Computed values

Within DFT (PBEsol), MgCdSn2P2As2 (space group P1) is found to have a CBM effective mass of 0.05 m_0.
CsHgBiBr3Cl3 (space group P1) was studied in SOGGA, where its CBM effective mass equals 1.03 m_0.